## Pb3Ge3Si2 (Pmm2)
r2SCAN results
V/N: 28.5 Å³ per atom